Computed values

Formula & Space group & Case & Theory & Remark & Dipolar ⁹³Nb hyperfine coupling T (A∥ = A_iso + 2T) [MHz] \\
\hline
monoclinic hafnium dioxide & P2_1/c & Nb(Hf)–O(i) center, charge -2, spin 1/2, about C1 symmetry, nucleus: Nb with 8 O at 2.03 to 2.37 Å, part of the defect and with the most spin & HSE06 & transition-metal guests' couplings missed their lab check; the orbital term is left out, and may be large & 99.3 \\